With r2SCAN, we obtain for Na3Ag3Bi2 (R-3m) a formation energy of -0.3 eV per atom.
With r2SCAN, we obtain for orthorhombic ordered Sn0.125Ge0.25Si0.625 (Pmm2, no. 25) a formation energy of 0.1 eV per atom.
With RPA@r2SCAN, we obtain for LaW2Si2C (P4/mmm) a formation energy of -0.4 eV per atom.
With HSE06, we obtain for trigonal KFr2I3 (P-3m1, no. 164) (ordered P3m1 structure with 17% unlike-atom pairs) a formation energy of -1.7 eV per atom.
Calculations on Ru4CuRh3Co6 (Pm) with PBEsol yield a formation energy of 0.1 eV per atom.
With LDA, we obtain for monoclinic strontium superoxide (SrO4) (P2/m, no. 10) (remark: doubtful: it includes the strain energy of another functional's geometry) a formation energy of -1.2 eV per atom.
With HSE06, we obtain for ZrC12 (Fm-3m) a formation energy of 2.4 eV per atom.
With r2SCAN, we obtain for monoclinic CdMg2GeO4 (Cm, no. 8) a formation energy of -1.8 eV per atom.